Q: What does r²SCAN give for an O atom (neighbours Ga at 1.92 Å (which has 5 O), Zn at 1.98 Å (5 O), Zn at 1.98 Å (4 O), Ga at 2.14 Å (4 O); 2.7 Å from the defect) at an O vacancy (charge 0; the missing O was bonded to 1 In, 1 Ga and 2 Zn; nearest metals Ga at 1.7 Å, In at 1.9 Å, Zn at 2.0 Å, Zn at 2.6 Å and Ga at 2.8 Å) in amorphous oxide with a metal composition of In:Ga:Zn = 2:1:3 (remark: such values missed their lab check; a learned potential made the glass; it may ionize in a larger cell)?
A: The C_Q (e²qQ/h) of ¹⁷O is 2.88 MHz and the electric field gradient asymmetry parameter is 0.20.

Q: What does LC-ωPBE-D3(BJ)/SMD//B3LYP-D4 give for the oxidation of the Si–Si bond in the silicon cluster model Si(OH)3-SiH3 by HO2⁻ in aqueous solution (multistep oxidation in 1 M etchant with 3 extra explicit solvent waters) (remark: this method missed its lab check; the change with temperature is unreliable)?
A: The log10 of the Eyring rate constant per bond (s⁻¹) at 80 °C and 1 M etchant is 4.5.

Task: estimate the transition-state theory on rev-vdW-DF2//r2SCAN+rVV10 result for MoOCl4 adsorbed on a full inhibitor layer of acetylacetone (enol) (bound by Hacac → C5H7O2* + ½ H2; 2.7 per nm²) on clean (110) surface of tungsten (supercell area 1.48 nm², p_gas = 10 Pa) (remark: not checked against measurements; each molecule is taken to wait as the bound ion; the adsorbed precursor is ionized, so this holds only at about one per cell; with estimated vibrations).
Answer: common logarithm of the fraction of sites occupied by the intact molecule at equilibrium at 400 °C, disregarding reactions -2.9

Q: What does r²SCAN give for a Ga atom (with a share of the trapped electrons; neighbours O at 1.90, 1.94, 2.07 and 2.34 Å; nearest metal Ga at 2.46 Å; 1.66 Å from the defect) at an O vacancy (charge 0; the missing O was bonded to 3 Ga; nearest metals Ga at 1.1 Å, Ga at 1.7 Å, Ga at 2.6 Å, Ga at 3.1 Å and Ga at 3.5 Å) in am-Ga2O3 (remark: not checked against measurements; a learned potential made the glass; with the core hole its sign may differ)?
A: The initial-state Ga 1s core-level binding energy shift relative to the Ga average in the defect-free film is 0.42 eV and the initial-state Ga 1s core-level shift (CLS) from the same atom's binding energy in the pristine structure is 0.01 eV.

Task: estimate the LDA result for wz-AlN:Zn,Si with 8.33% Zn and 8.33% Si as percentages of all cation sites ((0001)-oriented film at +3% biaxial strain, single Al40Zn4Si4N48 special quasirandom structure) (remark: not checked against measurements).
Answer: unit-cell edge length a 3.177 Å and cell parameter c 4.858 Å

Task: estimate the ωB97M-V//ωB97X-D3(BJ) result for gaseous Ni(CO) (name: carbonylnickel) (remark: not checked against measurements; unsure, as CCSD(T) disagrees; the double hybrid and the other functionals disagree).
Answer: vertical ionisation energy (VIE) 7.50 eV

Task: estimate the transition-state theory on optB88-vdW//r2SCAN+rVV10 result for the reaction Si(nPr)Cl3 → Si(nPr)Cl2* + Cl* (Si(nPr)Cl3 = trichloro(propyl)silane) on bare (100) face of TiN (supercell area 1.16 nm², p_gas = 10 Pa) (remark: r2SCAN+rVV10 missed its lab check on sticking probabilities).
Answer: Arrhenius parameter Ea for the rate constant from the adsorbed state at 250 °C 0.15 eV, log10 of the rate constant from the adsorbed state in s⁻¹ at 250 °C 11.6, log10 of the back-reaction rate constant in s⁻¹ at 250 °C 9.2 and log10 of the forward rate per site in s⁻¹ at 250 °C, ignoring the reverse reaction 4.2

Task: estimate the rev-vdW-DF2 result for MoO2NBr bound to the (001) face of β-Mo2N terminated by both molybdenum and nitrogen.
Answer: shortest molybdenum-molybdenum bond from adsorbate to surface 2.69 Å, closest Br(ads)–Mo(surf) contact 2.60 Å, closest N(ads)–Mo(surf) contact 1.93 Å, closest O(ads)–Mo(surf) contact 1.89 Å, Mo-Br bond length of the adsorbed species 2.86 Å and Mo-N bond length of the adsorbed species 1.80 Å

Task: estimate the PBE0-D3(BJ)/SMD//B3LYP-D4 result for the aqueous cleavage of the Si-O bond of Si(CH2NH2)(OH)2-OSiH3 (a cluster model of a low-k film or a silane's monolayer) by F⁻ (associative pathway, 3 additional explicit waters, etchant concentration 1 mol/L) (remark: this method missed its lab check).
Answer: largest free energy barrier at 25 °C measured from the reactants or any preceding minimum 50.4 kJ/mol and log10 of the Eyring rate constant per bond (s⁻¹) at 25 °C and 1 M etchant 4.0

Q: What does LAK on r2SCAN geometries give for an In atom (neighbours O at 2.06, 2.07, 2.10 and 2.12 Å; nearest metal Ga at 3.18 Å; 2.13 Å from the defect) at an O vacancy (charge +1; the missing O was bonded to 2 In and 1 Ga; nearest metals Ga at 2.0 Å, In at 2.1 Å, In at 2.2 Å, Ga at 3.7 Å and In at 3.7 Å) in a-In-Ga-O (cation ratio In:Ga = 1:1) (remark: a learned potential made the glass; this form is never the stable one in HSE06)?
A: The s-projected atomic spin population (PAW sphere) is 0.029 electrons, the p-orbital spin population in the atom's PAW sphere is 0.018 electrons and the nd↑ − nd↓ in the atom's PAW sphere is 0.009 electrons.

Q: What does PBEsol ΔSCF on r2SCAN+rVV10 geometries give for a C atom (bonded to 3 H and Si; one of 3 alike) of intact adsorbed SiMe3(OMe) on hydroxylated (-111) face of monoclinic-phase HfO2 bearing 2.3 terminal and 2.3 bridging OH groups per square nanometer (0.76 nm⁻² coverage) (remark: its lab check passed, but had no case like this; at best metastable, as a reacted form is lower)?
A: The EB(C 1s) (adsorbate-free surface E_vac = 0, calibrated to one experimental line) is 289.87 eV.

Task: estimate the ωB97X-D3(BJ) result for the transition structure for formation of Cu(C2H5) and Al(C2H5)2Cl via gas-phase ligand exchange of CuCl with Al(C2H5)3 (spin multiplicity 1, reaction step 2/2).
Answer: Cu–C Mayer bond order (longer extra bond linking the reactants) 0.13, r_Cu–H (extra reactant–reactant bond) 1.79 Å, Cu-H MBO (additional reactant–reactant bond) 0.21 and sum of Hirshfeld charges on the atoms of the first reactant 0.13 e